- Ba₃Si₂GeO₉ (space group No. 166): SevenNet-0 (machine-learned potential) E_form -2.53 eV atom⁻¹
- Hf₅N₄ (space group No. 166), N-site O (O_{N}) (site 2 of 2), 1 out of 16: r2SCAN average DOS within approximately ±0.4 eV of the Fermi level 0.398 states/eV per atom
- Nb₄B₂SnGe (space group No. 187), (11-20) surface plane, 6.5 Å thick: HISS (remark: doubtful: it includes the strain energy of another functional's geometry) specific surface energy 2.73 J m-2
- RbLiHgF₆ (space group No. 149), (11-20) surface plane, 10.8 Å thick: r2SCAN E_vac − E_VBM 8.23 eV